First-principles data

We ran HSE06 on Cs2LiAgBr2Cl2 (Pmm2) and found that its calculated band gap is 3.76 eV.
We ran PBEsol+DMFT on the (010) face of orthorhombic thallium manganese chloride (TlMnCl3) (Pnma) (3.8 Å thick film) and found that its calculated band gap is 5.20 eV.
We ran HSE06 on monoclinic cesium tetrafluoroantimonate(III) (CsSbF4) (C2) and found that its calculated band gap is 5.71 eV.
We ran PBEsol+D3(BJ) on monoclinic LaBiO4 (C2/c) and found that its calculated band gap is 1.07 eV.
We ran HSE06 on InTeS2 (R-3m) and found that its calculated band gap is 0.00 eV.
We ran HISS on the (010) surface of Cu2HgIn2S5 (Cm) (7.9 Å film) and found that its calculated band gap is 1.90 eV.
When V7Si (I4/mmm) is calculated with PBEsol, the calculated band gap is 0.00 eV.
When orthorhombic TiCu2Ni3 (Imm2) is calculated with HSE06, the calculated band gap is 0.00 eV.
When the (0001) face of alpha-cobalt (P6_3/mmc) (9.9 Å thick film) is calculated with HSE06, the calculated band gap is 0.00 eV. Experimentally, bulk Co (P63/mmc) has a band gap of 0 eV (a metal, no gap).
We ran HSE06 on the (110) face of tetragonal Co5Ga4Ge (P4/mmm) (8.0 Å thick film) and found that its calculated band gap is 0.00 eV.
When NbMoSi (Pnma) is calculated with HSE06, the calculated band gap is 0.00 eV.
When Pt3B2 (R-3c) is calculated with r²SCAN, the calculated band gap is 0.00 eV.